Formula & Symmetry & Case & Theory & Remark & Result \\
\hline
Si(111) with one Cl on each top Si atom & - & etch step (*Si)2SiCl2 → the surface without it + SiCl2(g) (SiCl2 leaving; once the site has reacted with 1 HCl), 1.15 nm² cell & r2SCAN+rVV10 & this method missed its lab check on barriers; includes the strain of a crowded layer & activation energy 1.92 eV; backward barrier from an intermediate 0.25 eV; highest overall barrier between any state and a later state, with the desorption step counted 2.18 eV \\
PdSi & Pnma & slip by [001] on (010), between atomic planes 1.72 Å apart, axes b < a < c & LDA on r2SCAN geometries & not checked against measurements & unstable SFE with out-of-plane relaxation only 1406 mJ/m² \\
Mo((CH3)3CN)2(N(CH3)2)2 adsorbed on Si-terminated tetragonal MoSi2(112) & - & - & detailed balance with unit sticking on r2SCAN+rVV10//rev-vdW-DF2 & the same calculation in rev-vdW-DF2 missed its lab check on binding energies & log10 k$_{des}$ (s⁻¹) at 200 °C -12.7; log10 k$_{des}$ (s⁻¹) at 300 °C -6.5; log10 k$_{des}$ (s⁻¹) at 400 °C -2.1 \\
an adlayer of dmbd on Ru(10-15) & - & 1.69 nm² cell, dmbd: 2,3-dimethylbutadiene & rev-vdW-DF2 & not checked against measurements & adsorption energy per adsorbate averaged over the adlayer, 0.6 per square nanometre, negative if bound -3.16 eV; adsorption energy per adsorbate averaged over the adlayer, 1.2 per square nanometre, negative if bound -3.07 eV; adsorption energy per adsorbate averaged over the adlayer, 1.8 per square nanometre, negative if bound -2.96 eV; adsorption energy per adsorbate averaged over the adlayer, 2.4 per square nanometre, negative if bound -2.77 eV; adsorption energy per adsorbate averaged over the adlayer, 3.0 per square nanometre, negative if bound -2.14 eV \\
O_i in a-In-Ga-O (In:Ga = 1:1) & - & at a site where it rests at charge 0 as a peroxide ion, with O bonded to Ga at 1.93 Å, Ga at 1.94 Å, and O bonded to Ga at 1.98 Å, In at 2.15 Å & DFT (r2SCAN) & a learned potential made the glass; not checked against measurements, and a related check on crystals missed; one site in one model; includes a lasting rearrangement of the glass & ε(2-/0) − E$_{v}$ 0.55 eV \\
amorphous indium gallium zinc oxide with an atomic ratio of In:Ga:Zn = 2:2:1 & - & 10 non-hydroxyl O atoms (those within 4 Å of the defect) at interstitial H (charge -1; as a hydroxyl; nearest metals In at 2.6 Å, Ga at 2.7 Å, In at 2.8 Å, In at 2.9 Å and In at 2.9 Å) & DFT (r2SCAN) & not checked against measurements; a learned potential made the glass; the structure isn't a minimum in HSE06; metals trap two of the electrons, and in HSE06 such forms are almost never as stable as charge +1; includes a lasting rearrangement of the glass; without the cell's charged background, about 0.2 eV higher per unit of positive charge & mean initial-state O 1s core-level shift (CLS) in binding energy vs. the same atoms without the defect -0.09 eV \\
SiMe3(NHSiMe3) adsorbed on 4H-SiC(0001), with one H on each top Si atom & - & coverage 0.64 per nm², intact & RPBE-D3//r2SCAN+rVV10 & not checked against measurements & adsorption energy (negative if bound) -0.46 eV \\
monoclinic ZrO2 & P21/c & S on O's site, on the O site with 3 Zr neighbours at a mean 2.09 Å, net spin 0 μB at charge +4 and 1 μB at charge +3 & DD-r2SCAN & it has rearranged away from the named sites; one charge is never the lowest (negative U); a lower electronic state was found; the host also self-traps holes; such values missed their lab check & vertical absorption energy for exciting a valence band electron to the defect at charge +4 4.41 eV \\
α-quartz SiO2 & P3221 & vacancy of O next to a vacancy of Si, net spin 0 μB at charge +2 and 1 μB at charge +1, in a metastable form at charge +2 & hybrid DFT (HSE06) & a lower electronic state was found; it has rearranged away from the named sites; one charge is never the lowest (negative U); an unsure charge correction; such energies were too low in their lab check & vertical luminescence energy for conduction-band electron capture, initial defect charge +2 2.63 eV; vertical absorption energy for exciting a valence band electron to the defect at charge +2 5.19 eV \\
the gas-phase reaction MoOF4 + B(OH)(OSiH3)2 → Mo(OB(OSiH3)2)(OH)F4 & - & second reactant: a molecular model of boron's hydroxyl; surface modeled: silica & PBE0-D3(BJ)//ωB97X-D3(BJ) (ωB97X-V for some structures) & not checked against measurements & Δ‡H at 298 K (singlet PES, referenced to separated reactants) 102.7 kJ mol⁻¹ \\
clean C(100)-(2×1) surface of diamond, with symmetric dimers, after uptake of 7.9 O atoms/nm² & - & reaction O(g) → O(surface), 1.01 nm² cell & RPBE//r2SCAN+rVV10 & r2SCAN+rVV10 missed its lab check on metals; a rebuilt layer, which a real surface needn't reach; r2SCAN+rVV10's magnetism here may be an artefact & mean energy change of the reaction on going from zero to this coverage -5.27 eV \\
gas-phase reaction HF + cyclo[OSiH2OSiH2] → HOSiH2OSiH2F & - & second reactant: a molecular model of a siloxane ring of two Si; surface modeled: silica & PW6B95-D3(BJ)//ωB97X-D3(BJ) & not checked against measurements & ΔH$_{rxn}$ at 298 K -160.4 kJ mol⁻¹ \\
HZO (HfZrO$_{4}$) & Pc & pair made of a missing oxygen atom and a carbon dopant on an oxygen site, polar orthorhombic phase, Hf and Zr in alternate (001) planes, charge -1, spin 1/2, on the O site with 1 Hf and 2 Zr at a mean 2.11 Å and the O site with 2 Hf and 2 Zr at a mean 2.19 Å, about C1 symmetry, nucleus: O with 2 Zr at 2.13 to 2.18 Å and 2 Hf at 2.13 to 2.28 Å, 2.18 Å from the atom with the most spin & hybrid DFT (HSE06) & this charge is never the stable one & principal component of A(¹⁷O) with the smallest absolute value -15.5 MHz; ¹⁷O A-tensor eigenvalue of intermediate magnitude -15.6 MHz; ¹⁷O principal hyperfine coupling constant (largest in magnitude) -22.2 MHz; core-polarization contribution to the ¹⁷O isotropic hyperfine coupling constant 1.40 MHz \\
amorphous InGaZnO$_{4}$ cooled from the melt at 270 K/ps & - & Zn atom (bonded to 5 O; 3.07 Å from the defect) at an O vacancy holding one H (charge -1; as H on metal; the missing O was bonded to 2 In, 1 Ga and 1 Zn; nearest metals Zn at 1.8 Å, In at 1.8 Å, Ga at 1.9 Å, In at 2.7 Å and Ga at 3.3 Å) & HSE06 on r2SCAN geometries & such values missed their lab check; a learned potential made the glass; it may ionize in a larger cell; metals trap two of the electrons, and in HSE06 such forms are almost never as stable as charge +1; includes a lasting rearrangement of the glass & nuclear quadrupole coupling constant C_Q of ⁶⁷Zn 10.9 MHz \\
hydroxylated wurtzite ZnO(0001), with 5.6 bridging OH per nm² & - & tetrakis(dimethylamido)hafnium adsorbed, 1.08 nm² cell, gas at 10 Pa & transition-state theory on rev-vdW-DF2//r2SCAN+rVV10 & not checked against measurements; includes a rearrangement of the surface; the polar slab has an unscreened field & log10 of the fractional coverage of physisorbed or chemisorbed intact molecules in equilibrium with the gas at 250 °C, not counting reactions 0.0 \\
α-alumina & R$\bar{3}$c & pair made of a missing oxygen atom and a carbon dopant on an oxygen site, charge +1, spin 1/2, about C1 symmetry, nucleus: O with 4 Al at 1.86 to 1.98 Å, 2.79 Å from the atom with the most spin & DD-PBE0 on HSE06 geometries & - & Fermi contact hyperfine coupling a$_{iso}$ of ¹⁷O -23.7 MHz; A$_{dip}$(¹⁷O) (A∥ = A$_{iso}$ + 2A_dip) -5.05 MHz; ¹⁷O quadrupolar coupling constant C$_{Q}$ 2.31 MHz; atomic spin population (Voronoi partitioning) 0.034 electrons \\
wurtzite-structure GaN containing 16.7 at.% zinc and 16.7 at.% silicon relative to total cations & - & stress-free, one quasi-random Ga32Zn8Si8N48 cell, single domain & DFT (PBEsol) & the same calculation in r2SCAN+rVV10 missed its lab check & piezo coefficient d33 2.7 pm/V; piezo coefficient d31 -1.5 pm/V; piezo coefficient d15 -3.2 pm/V; film piezoelectric modulus d33,f under substrate clamping, along c 1.93 pm/V \\
Re$_{2}$Al & I4/mmm & rhenium self-interstitial & PBEsol + dilute-defect thermodynamics & not checked against measurements; a host atom left its site as it relaxed; may not be converged with the cell's size & low-T effective defect formation energy, E$_{f}$^eff, for the on-stoichiometry crystal 8.12 eV \\
the reactant complex of the gas-phase reaction HfI4 + SiH(OSiH3)3 → Hf(Si(OSiH3)3)I3 + HI & - & singlet; second reactant: a molecular model of a hydride; surface modeled: silica & r2SCAN-D4//ωB97X-D3(BJ) & not checked against measurements & relative enthalpy ΔH at 298 K (isolated reactants taken as zero) -20.5 kJ mol⁻¹ \\
alpha-B2O3 & P3121 & - & r2SCAN+rVV10//rev-vdW-DF2 & not checked against measurements; has imaginary modes & formation free energy at 200 °C with harmonic phonons, referenced to α-boron and gaseous O$_{2}$ at 1 bar -2.280 eV per atom; formation free energy at 300 °C with harmonic phonons, referenced to α-boron and gaseous O$_{2}$ at 1 bar -2.226 eV per atom; formation free energy at 400 °C with harmonic phonons, referenced to α-boron and gaseous O$_{2}$ at 1 bar -2.172 eV per atom \\
isolated neutral Mo–Pb diatomic system & - & lowest electronic state found, spin-unrestricted & scalar-relativistic MP2 & unlike r2SCAN's & difference between the numbers of majority- and minority-spin electrons at 0.5 Å 0.00; difference between the numbers of majority- and minority-spin electrons at 1.4 Å 0.00; difference between the numbers of majority- and minority-spin electrons at 1.6 Å 2 \\
Si–Ge bond cleavage in Si(GeH$_{3}$)(OH)$_{2}$-GeH$_{3}$ (SiGe cluster model) by HO$_{2}$⁻ in aqueous solution with the anion's O–O bond left intact & - & 3 further explicit waters, etchant at 1 mol/L, associative path & ωB97M-V/C-PCM//B3LYP-D4 & this method missed its lab check; ωB97M-V's barriers for Ge and SiGe are far above those from measured etch rates & ΔG‡ at 25 °C (maximum rise in G from the reactants or any prior minimum) 32.0 kJ mol⁻¹; log10 of the pseudo-first-order Eyring rate constant per bond in s⁻¹ at 25 °C and 1 mol/L etchant 7.2 \\
slab of Pca2_1 Hf$_{0.5}$Zr$_{0.5}$O$_{2}$(111) in contact on both sides with the (111) surface of short-circuited rhodium electrodes & - & 8 cation planes thick, ordered alloy, fcc Rh strained to fit the film, abrupt single-domain model, polarization counted from cubic fluorite & LDA on r2SCAN+rVV10 geometries & not checked against measurements & internal electric field along the film normal (positive along the polarization) 0.5 MV/cm \\
bare Mo(110) slab & - & full inhibitor layer of acetylacetone (enol) (bound by Hacac → C5H7O2* + ½ H2), 1.54 nm² cell, 3.3 molecules per nm² & rev-vdW-DF2//r2SCAN+rVV10 & r2SCAN+rVV10 missed its lab check on layers' densities and losses; this form may be reached only by further steps & mean energy of reaction per molecule -2.48 eV; reaction energy for returning the most weakly bound molecule to the layer -1.25 eV \\
TiN (100), bare & - & reaction Ru(chd)(CO)3 → Ru(chd)(CO)2* + CO* (Ru(chd)(CO)3 = tricarbonyl(1,3-cyclohexadiene)ruthenium) at a full inhibitor layer of acetic acid (bound by AcOH → C2H3O2* + ½ H2; 5.6 per nm²), 1.78 nm² cell, gas at 10 Pa & transition-state theory on optB88-vdW//r2SCAN+rVV10 & not checked against measurements; from a constrained structure, not a true saddle; its electronic state is in doubt; with estimated vibrations & k$_{B}$ T² d ln k/dT for the reaction from the adsorbed state at 250 °C 3.55 eV; log10[k(250 °C)/s⁻¹] for the adsorbed precursor state reacting -22.8 \\
amorphous In-Ga-Zn oxide (In:Ga:Zn = 4:2:3) & - & In atom (bonded to 4 O; to 5 O without the defect; 2.57 Å from the defect) at an O vacancy (charge +2; the missing O was bonded to 4 In; nearest metals In at 2.3 Å, In at 2.3 Å, In at 2.6 Å, In at 2.6 Å and In at 3.3 Å) & HSE06 on r2SCAN geometries & such values missed their lab check, which had only other elements; a learned potential made the glass; the sign means little, as η is near 1 & QCC C_Q for In-115 199 MHz \\
gas-phase reaction [NiCl2]2 → 2 NiCl2 & - & - & ωB97M-V//PBE0-D3(BJ) & not checked against measurements; spin-contaminated; a ground state's spin is unsure & 298 K dissociation enthalpy 129.8 kJ mol⁻¹; Δ$_{r}$G (298 K, 1 bar) 86 kJ mol⁻¹; Δ$_{r}$G (500 K, 1 bar) 55 kJ mol⁻¹; Δ$_{r}$G (700 K, 1 bar) 25 kJ mol⁻¹ \\
tungstenite (tungsten disulfide) & P6$_{3}$/mmc & lithium at an interstitial site & r2SCAN+rVV10 with HSE06 band edges + a hydrogenic model with r2SCAN's band mass & a lower state may be missing & ε(0/+) − E$_{v}$ 1.50 eV; E$_{c}$ − ε(0/+) 0.08 eV \\
amorphous indium gallium zinc oxide with an atomic ratio of In:Ga:Zn = 1:3:2 & - & O atom (bonded to 2 In and 1 Ga at 1.86 to 2.20 Å), defect-free, quenched sample 5 & DFT (r2SCAN) & such values missed their lab check; a learned potential made the glass & ¹⁷O quadrupole coupling constant (C_Q) -4.07 MHz; asymmetry parameter of the nuclear quadrupole interaction 0.39 \\
a 5-atom Ir cluster on monolayer WSe2 & - & lowest form found, unreacted with the surface & DFT (PBEsol) & the same calculation in r2SCAN+rVV10 missed its lab check; rests on an intact structure that is metastable against reacting with the surface & dissociation energy into adsorbed 3-atom and 2-atom clusters 4.57 eV \\
gas-phase reaction MoOBr3 + SiH4 → Mo(O)HBr2 + SiH3Br & - & - & transition-state theory on ωB97M-V//PBE0-D3(BJ) & not checked against measurements & base-10 logarithm of the per-molecule reaction rate in s⁻¹ at 200 °C and p(co-reactant) = 100 Pa -3.8; base-10 logarithm of the per-molecule reaction rate in s⁻¹ at 300 °C and p(co-reactant) = 100 Pa -2.7; base-10 logarithm of the per-molecule reaction rate in s⁻¹ at 400 °C and p(co-reactant) = 100 Pa -2.0 \\
freestanding HfO$_{2}$ membrane with (101) faces and 10 cation layers, derived from the polar oIII polymorph (Pca2_1) & - & polar axis c, bare & r2SCAN+rVV10 & not checked against measurements; includes the effect of the field from its faces' net charge; it may have no barrier to the lower form; only metastable & slab energy in excess of the bulk crystal divided by the total area of both surfaces 2.465 J m-2; energy with respect to the bulk monoclinic (P21/c) phase 604.7 meV per cation; relative energy (vs. this slab's lowest-energy structure found) 11 meV per cation \\